Calculated properties

Sr<sub>2</sub>SbCl [P3m1, #156], neutral vacant antimony site, 36-atom supercell, referenced to the pure elements | MACE-MPA-0 (machine-learned potential) | formation energy: 3.26 eV
Ni7Ag [Fm-3m], neutral Ni vacancy (next to 2 Ag and 10 Ni), 32-atom cell, Ni-rich | r²SCAN | formation energy: 1.15 eV
CdSrNa<sub>2</sub>Sb<sub>2</sub> [Pmc2<sub>1</sub>, #26], neutral antisite cadmium on the strontium sublattice, calculated in a cell of 24 atoms | r²SCAN | computed largest energy gap near the Fermi level: 0.590 eV | computed energy gap between occupied and unoccupied states: 0.590 eV
Sn<sub>3</sub>Ge [P3m1, #156], (11-20) surface plane, H-terminated 6.8 Å slab | r²SCAN | γ (relative to bulk and molecular H<sub>2</sub>): 0.414 J m⁻²